Formula; Symmetry; Case; Functional; Remark; Formation energy E_f [eV]
rhombohedral ScGeSbSe4; R3m, rhombohedral; neutral vacancy on the Se sublattice (next to 3 Ge), 28-atom host supercell, chemical potentials taken from the elemental phases; rev-vdW-DF2; -; 2.41
Ti4AlSnC2; P-6m2; neutral Ti-on-Sn antisite, 32-atom cell, from the pure elements; rev-vdW-DF2; doubtful: it includes the strain energy of another functional's geometry; 0.94
trigonal Y3Ag2Al; P-3m1, trigonal; neutral vacancy on the Ag sublattice, 36-atom host supercell, chemical potentials taken from the elemental phases; HSE06; doubtful: it includes the strain energy of another functional's geometry; 1.24
orthorhombic V2O5; Fdd2, orthorhombic; neutral vacancy on the O sublattice (site 3 of 3), O-rich limit, 28-atom supercell; r2SCAN; -; 2.27
Ta5Nb7; Cmmm; neutral Nb-on-Ta antisite (site 2 of 3), 24-atom cell, Nb-rich; LDA; doubtful: it includes the strain energy of another functional's geometry; 0.05
monoclinic Sr2ScNbO6; C2/m, monoclinic; neutral vacancy on the Sr sublattice, 30-atom host supercell, chemical potentials taken from the elemental phases; MACE-MPA-0 (machine-learned potential); -; 7.83
tetragonal In3Ga3Al2P8; P-4, tetragonal; neutral vacancy on the Al sublattice (site 2 of 2), 32-atom host supercell, chemical potentials taken from the elemental phases; MACE-MPA-0 (machine-learned potential); -; 3.37
PtTa2Se6; -; neutral Se vacancy (site 1 of 3) in a sheet, 27-atom cell, from the pure elements; HSE06; doubtful: it includes the strain energy of another functional's geometry; 2.87